{"formula": "ordered MgMnSi0.75Ge0.25", "sg": "I4mm, tetragonal", "xc": "PBEsol", "remark": "not the ground state", "atomic volume [Å^3/atom]": 15.2}
{"formula": "Ge4MgSSe4", "sg": "R3m, rhombohedral", "xc": "HISS", "remark": "doubtful: it relaxed to a cell whose proportions differ from the given one's by over 8%", "atomic volume [Å^3/atom]": 22.8}
{"formula": "ordered Sc0.5Al0.5N", "sg": "R3m, rhombohedral", "xc": "LDA", "atomic volume [Å^3/atom]": 12.0}
{"formula": "2H-SnS2", "sg": "P-3m1", "case": "+1.6% uniaxial strain along [11-20]", "xc": "PET-OMat-S+D3(BJ) (machine-learned potential)", "atomic volume [Å^3/atom]": 22.7}
{"formula": "ZnCuMg", "sg": "Pm, monoclinic", "xc": "vdW-DF2", "atomic volume [Å^3/atom]": 16.7}
{"formula": "Pd2Mn", "sg": "C2/m, monoclinic", "xc": "r²SCAN+rVV10", "remark": "not the ground state", "atomic volume [Å^3/atom]": 14.8}
{"formula": "MgZnO2", "sg": "P3m1", "case": "+1% biaxial strain in the (0001) plane", "xc": "PET-OMat-S (machine-learned potential)", "atomic volume [Å^3/atom]": 12.4}
{"formula": "ordered ScP0.25As0.75", "sg": "Cmmm, orthorhombic", "case": "-1.5% uniaxial strain along [010]", "xc": "HSE06", "atomic volume [Å^3/atom]": 19.8}
{"formula": "Ge5Si", "sg": "P21, monoclinic", "xc": "PBEsol", "atomic volume [Å^3/atom]": 20.0}
{"formula": "ZrY3O", "sg": "Pm-3m, cubic", "xc": "PBEsol", "atomic volume [Å^3/atom]": 21.7}
{"formula": "ordered InP0.25As0.5Sb0.25", "sg": "R3m, rhombohedral", "xc": "MS0", "atomic volume [Å^3/atom]": 29.4}
{"formula": "Sn2CoAuPd", "sg": "P3m1, trigonal", "xc": "r²SCAN+rVV10", "atomic volume [Å^3/atom]": 17.8}
{"formula": "GaCdNi", "sg": "Amm2, orthorhombic", "xc": "PBEsol", "atomic volume [Å^3/atom]": 16.7}
{"formula": "AlAuNi2", "sg": "P4/mmm, tetragonal", "xc": "PBEsol", "atomic volume [Å^3/atom]": 12.6}
{"formula": "Ag2ZnSiS4", "sg": "I-4", "xc": "MS-PBEl", "atomic volume [Å^3/atom]": 21.1}
{"formula": "RbCsTe", "sg": "P42/mmc, tetragonal", "xc": "PET-OMAD-S (machine-learned potential)", "atomic volume [Å^3/atom]": 53.5}